First-principles data

r2SCAN+rVV10 run on isolated slab with 8 metal-atom layers built from bulk non-polar Pbcn HfO₂ in the (001) orientation, indexed on a 4.9 × 5.7 × 5.2 Å cell, bare (remark: not checked against measurements) finished: E_surf (mean of both faces) = 2.02 J/m², E − E(bulk monoclinic P21/c) = 561.5 meV per cation, energy of the parent bulk crystal relative to the bulk monoclinic (P21/c) phase = 120.4 meV per cation, absolute difference in E_vac between the top and bottom surfaces = 0.00 eV
LDA on r2SCAN+rVV10 geometries run on Pca2_1 Hf₀.₅Zr₀.₅O₂ (001) slab in vacuum (12 cation layers), polar axis c, Hf and Zr in alternate planes, with 1 × (OH⁻ added on the positive face and H⁺ added on the negative face) per 26 Å² cell (remark: not checked against measurements) finished: E_surf (mean of both faces, relative to the crystal and free H2O at 0 K) = 1.30 J/m², relative energy (references: bulk monoclinic P21/c and free H₂O, 0 K) = 223.2 meV per cation, energy of the parent bulk crystal relative to the bulk monoclinic (P21/c) phase = 43.9 meV per cation
HSE06 on r2SCAN+rVV10 geometries run on Pca2_1 ZrO₂ (001) slab in vacuum (4 cation layers), polar axis c, with 2 H2O taken up on each face and 1 × (H⁺ taken off on the positive face and H⁺ added on the negative face) per 27 Å² cell (remark: not checked against measurements) finished: E_surf (mean of both faces, relative to the crystal and free H2O at 0 K) = -0.11 J/m², relative energy (references: bulk monoclinic P21/c and free H₂O, 0 K) = 17.4 meV per cation, energy of the parent bulk crystal relative to the bulk monoclinic (P21/c) phase = 62.7 meV per cation